- monoclinic PaK₂I₂Br₄ (C2/m, no. 12): r2SCAN+rVV10 average volume per atom 38 Å³/atom
- CsKPbSe2 (C2/m): r2SCAN+rVV10 ΔE_hull 89 meV/atom, atomisation energy per atom 3.05 eV per atom, density ρ 4.57 g/cc, energy of formation including the spin-orbit interaction -0.990 eV per atom
- orthorhombic BiCs₂Sb₂ (Fmmm, no. 69): r2SCAN+rVV10 5p-projected electron count per Cs site in the occupied bands 6.0, occupied Cs 5p band center relative to the valence band maximum -9.63 eV, 6s-projected electron count per Bi site in the occupied bands 1.8, occupied Bi 6s band center relative to the valence band maximum -10.98 eV, 6p-projected electron count per Bi site in the occupied bands 3.6, occupied Bi 6p band center relative to the valence band maximum -2.19 eV
- tetragonal Pu₃BiK₄O₁₂ (I4/mmm, no. 139): r²SCAN me* (DOS) 1.3 m₀, conduction-band effective DOS at room temperature 3.5e+19 cm^-3, energy of the next same-spin conduction band above the lowest conduction band 0.00 eV, spin splitting between the conduction band edges 0.22 eV, hole effective mass 4.2 m₀, DOS effective mass m*_DOS (holes) 4.9 m₀
- tetragonal CuCeKTe₄ (P4/nmm, no. 129): r2SCAN+rVV10 local magnetic moment on Ce 0.99 μB
- monoclinic PuNa₂O₂Cl₄ (C2/m, no. 12): r²SCAN Pu spin moment magnitude (with SOC) 1.50 μB, net spin moment with SOC 1.89 μB per formula unit
- Mg14CoMnO16 (P4/mmm): r2SCAN+U Mg–O nearest-neighbor distance 2.05 Å, Co–O nearest-neighbor distance 2.11 Å, Mn–O nearest-neighbor distance 2.11 Å
- monoclinic Ti₂Ca₃Si₄O₁₄ (C2/c, no. 15): r2SCAN+U Js 0.085 T